First-principles data

| Compound | Symmetry | Case | Theory | Remark | Result |
|---|---|---|---|---|---|
| rubidium magnesium chloride | Pm-3m, No. 221 | neutral Mg<sub>i</sub> center, 40-atom cell | hybrid DFT (HSE06) | - | largest shift of a host atom 1.070 Å |
| SrSi2-type barium disilicide | - | Cr<sub>Si</sub> center, 1 in 16 | DFT (LDA) | doubtful | net spin moment of the cell 4.002 μB |
| CuLa<sub>3</sub> | Imm2, No. 44 | - | hybrid DFT (HSE06) | - | density of states within about 0.4 eV of the Fermi level 0.872 states/eV per atom |
| GaSrP | Pnma, No. 62 | Cl<sub>P</sub> center, 1 in 8 | DFT (r2SCAN) | - | computed gap between filled and empty levels 0.000 eV |